Computed values

an adatom of K on free-standing monolayer PdSe2 (pentagonal) by r2SCAN+rVV10 => most stable charge with Fermi level in mid gap 1 e
single Ti adatom on 4% biaxially tensile-strained freestanding monolayer 2H-WSe2 by dielectric-dependent range-separated hybrid r2SCAN => most stable charge with Fermi level in mid gap 1 e, highest stable charge 2 e, lowest stable charge 0.00 e
CuAu-ordered Ga0.5Al0.5As (#115), substitutional potassium impurity at the aluminum site, chemically ordered alloy, elemental reservoirs (Δμi = 0 for all species) by HSE06 (remark: not checked against measurements) => most stable charge with Fermi level in mid gap -1 e, formation energy with Fermi level at valence band top (charge 0) 4.24 eV, formation energy with Fermi level at valence band top (charge -1) 4.88 eV, formation energy with Fermi level at valence band top (charge -2) 5.86 eV
interstitial atom of Mo sitting inside the free-standing MoSi2N4 monolayer by HSE06 => most stable charge with Fermi level in mid gap 0.00 e, highest stable charge 1 e, lowest stable charge 0.00 e